Computed values

MgHgS2 in R3m, -1.6% uniaxial strain along [11-20] by LDA → atomic volume 23.2 Å^3/atom
In<sub>2</sub>PSb in R3m, no. 160, ε_[0001] = -0.75%, uniaxial by CHGNet 0.3.0 (machine-learned potential) → atomic volume 30.7 Å^3/atom